[r2SCAN+rVV10] LaTh2C2 in P-3m1, no. 164: volume per atom = 23.4 Å^3/atom